Simulation summary

Ta2Nb10InSn3 (space group Pmmm); r2SCAN; ε$_{2}$^inter(3 eV) 20; ε$_{2}$^inter(5 eV) 9.8
cobalt nickel silicide (Co$_{7}$NiSi$_{16}$) (space group Fm-3m); r2SCAN; elastic shear modulus 81.3 GPa; tensile modulus 214 GPa; Poisson's ratio 0.32; calculated density 5.08 g/cc; modulus of hydrostatic compression 196 GPa; elastic anisotropy index Aᵁ 0.61